Computed values

1. amorphous InGaZnO4, Zn atom (bonded to 4 O; 2.53 Å from the defect) at interstitial H (charge -1; as a hydroxyl; nearest metals Zn at 2.3 Å, Zn at 2.5 Å, Zn at 2.6 Å, In at 2.7 Å and Ga at 3.3 Å): LAK on r²SCAN geometries (remark: such values missed their lab check; a learned potential made the glass; it may ionize in a larger cell; metals trap two of the electrons, and in HSE06 such forms are almost never as stable as charge +1) electric quadrupole interaction constant C_Q(⁶⁷Zn) -15.1 MHz
2. amorphous In-Zn mixed oxide with a molar In-to-Zn ratio of 1:2, Zn atom (bonded to 5 O; 3.65 Å from the defect) at an O vacancy holding one H (charge +1; as H on metal; the missing O was bonded to 2 In and 2 Zn; nearest metals Zn at 1.9 Å, In at 2.1 Å, In at 2.3 Å, Zn at 2.9 Å and Zn at 3.5 Å): r²SCAN (remark: such values missed their lab check; a learned potential made the glass) electric quadrupole interaction constant C_Q(⁶⁷Zn) -16.6 MHz, electric field gradient asymmetry parameter 0.31
3. amorphous phase of In-Ga-Zn-O with 3:1:2 cation stoichiometry, Zn atom (bonded to 5 O; to 4 O without the defect; 3.11 Å from the defect) at interstitial H (charge -1; as a hydroxyl; nearest metals Ga at 2.4 Å, In at 2.6 Å, Zn at 2.7 Å, In at 2.7 Å and In at 2.9 Å): r²SCAN (remark: such values missed their lab check; a learned potential made the glass; metals trap two of the electrons, and in HSE06 such forms are almost never as stable as charge +1; includes a lasting rearrangement of the glass) electric quadrupole interaction constant C_Q(⁶⁷Zn) 22.7 MHz, electric field gradient asymmetry parameter 0.38
4. amorphous Ga-Zn oxide (Ga:Zn = 1:5), Zn atom (bonded to 4 O; 3.64 Å from the defect) at an O vacancy holding two H (charge 0; as two H on metals; the missing O was bonded to 2 Ga and 1 Zn; nearest metals Ga at 1.7 Å, Zn at 1.9 Å, Ga at 2.9 Å, Zn at 3.4 Å and Zn at 3.6 Å): r²SCAN (remark: such values missed their lab check; a learned potential made the glass; includes a lasting rearrangement of the glass) electric quadrupole interaction constant C_Q(⁶⁷Zn) -18.1 MHz, electric field gradient asymmetry parameter 0.30
5. amorphous phase of In-Ga-Zn-O with 4:2:3 cation stoichiometry, Zn atom (bonded to 4 O at 1.93 to 2.11 Å), defect-free quenched configuration #4: r²SCAN with semicore states (remark: such values missed their lab check; a learned potential made the glass) electric quadrupole interaction constant C_Q(⁶⁷Zn) 16.0 MHz
6. amorphous phase of In-Ga-Zn-O with 1:1:4 cation stoichiometry, Zn atom (bonded to 4 O; 3.95 Å from the defect) at an O vacancy (charge +2; the missing O was bonded to 1 In and 3 Zn; nearest metals In at 2.0 Å, Zn at 2.4 Å, Zn at 2.4 Å, Zn at 2.5 Å and Zn at 3.1 Å): HSE06 on r²SCAN geometries (remark: such values missed their lab check; a learned potential made the glass) electric quadrupole interaction constant C_Q(⁶⁷Zn) -25.6 MHz
7. amorphous In-Zn mixed oxide with a molar In-to-Zn ratio of 1:3, Zn atom (bonded to 4 O; to 3 O without the defect; 2.63 Å from the defect) at interstitial H (charge -1; as a hydroxyl; nearest metals Zn at 2.4 Å, Zn at 2.5 Å, Zn at 2.6 Å, Zn at 2.6 Å and Zn at 2.7 Å): LAK on r²SCAN geometries (remark: such values missed their lab check; a learned potential made the glass; it may ionize in a larger cell; metals trap two of the electrons, and in HSE06 such forms are almost never as stable as charge +1) electric quadrupole interaction constant C_Q(⁶⁷Zn) 26.7 MHz
8. amorphous phase of In-Ga-Zn-O with 1:3:6 cation stoichiometry, Zn atom (bonded to 4 O; to 5 O without the defect; 2.58 Å from the defect) at an O vacancy holding one H (charge -1; as H on metal; the missing O was bonded to 2 Ga and 2 Zn; nearest metals Ga at 1.3 Å, Zn at 1.8 Å, Zn at 2.0 Å, Zn at 3.1 Å and Ga at 3.6 Å): HSE06 on r²SCAN geometries (remark: such values missed their lab check; a learned potential made the glass; metals trap two of the electrons, and in HSE06 such forms are almost never as stable as charge +1; includes a lasting rearrangement of the glass) electric quadrupole interaction constant C_Q(⁶⁷Zn) 30.1 MHz
9. amorphous In-Zn oxide (In:Zn = 1:1), Zn atom (bonded to 5 O at 1.91 to 2.45 Å), defect-free, quenched sample 2: LAK on r²SCAN geometries (remark: such values missed their lab check; a learned potential made the glass) electric quadrupole interaction constant C_Q(⁶⁷Zn) 22.7 MHz
10. amorphous phase of In-Ga-Zn-O with 1:1:2 cation stoichiometry, Zn atom (bonded to 4 O; 2.95 Å from the defect) at an O vacancy holding two H (charge 0; as two H on metals; the missing O was bonded to 2 In and 2 Zn; nearest metals Zn at 1.8 Å, In at 2.2 Å, In at 2.4 Å, Zn at 3.0 Å and Ga at 3.4 Å): HSE06 on r²SCAN geometries (remark: such values missed their lab check; a learned potential made the glass) electric quadrupole interaction constant C_Q(⁶⁷Zn) 38.8 MHz
11. amorphous phase of In-Ga-Zn-O with 5:1:6 cation stoichiometry, Zn atom (bonded to 4 O; 3.50 Å from the defect) at an O vacancy holding one H (charge +1; as H on metal; the missing O was bonded to 1 In, 1 Ga and 2 Zn; nearest metals Zn at 1.9 Å, In at 2.0 Å, Ga at 2.9 Å, Zn at 3.5 Å and Zn at 3.6 Å): r²SCAN (remark: such values missed their lab check; a learned potential made the glass; includes a lasting rearrangement of the glass) electric quadrupole interaction constant C_Q(⁶⁷Zn) 25.9 MHz, electric field gradient asymmetry parameter 0.35
12. amorphous In-Ga-Zn oxide (In:Ga:Zn = 2:3:1), Zn atom (bonded to 4 O; 3.82 Å from the defect) at an O vacancy (charge +2; the missing O was bonded to 1 In and 2 Ga; nearest metals Ga at 2.2 Å, In at 2.3 Å, Ga at 2.4 Å, Ga at 3.4 Å and Zn at 3.5 Å): r²SCAN (remark: such values missed their lab check; a learned potential made the glass) electric quadrupole interaction constant C_Q(⁶⁷Zn) 12.9 MHz, electric field gradient asymmetry parameter 0.29
13. amorphous phase of In-Ga-Zn-O with 5:1:3 cation stoichiometry, Zn atom (bonded to 4 O; 3.75 Å from the defect) at an O vacancy (charge 0; the missing O was bonded to 2 In and 1 Zn; nearest metals In at 1.4 Å, In at 2.1 Å, Zn at 2.2 Å, In at 3.2 Å and Zn at 3.3 Å): HSE06 on r²SCAN geometries (remark: such values missed their lab check; a learned potential made the glass; the sign means little, as η is near 1) electric quadrupole interaction constant C_Q(⁶⁷Zn) -14.9 MHz
14. amorphous In-Zn oxide (In:Zn = 1:5), Zn atom (neighbours O at 1.89, 1.98 and 2.20 Å; H at 1.58 Å; nearest metal Zn at 2.56 Å; 1.58 Å from the defect) at an O vacancy holding two H (charge 0; as two H on metals; the missing O was bonded to 1 In and 3 Zn; nearest metals Zn at 2.0 Å, Zn at 2.1 Å, In at 2.4 Å, Zn at 2.6 Å and Zn at 2.6 Å): LAK on r²SCAN geometries (remark: such values missed their lab check; a learned potential made the glass) electric quadrupole interaction constant C_Q(⁶⁷Zn) 35.2 MHz, electric field gradient asymmetry parameter 0.62
15. amorphous Ga-Zn oxide (Ga:Zn = 2:1), Zn atom (with a share of the trapped electrons; neighbours O at 1.83 and 2.14 Å; nearest metal Ga at 2.35 Å; 1.29 Å from the defect) at an O vacancy (charge 0; the missing O was bonded to 1 Ga and 2 Zn; nearest metals Zn at 1.3 Å, Ga at 1.8 Å, Zn at 2.8 Å, Ga at 3.0 Å and Zn at 3.1 Å): HSE06 on r²SCAN geometries (remark: such values missed their lab check; a learned potential made the glass; includes a lasting rearrangement of the glass) electric quadrupole interaction constant C_Q(⁶⁷Zn) -53.5 MHz, electric field gradient asymmetry parameter 0.79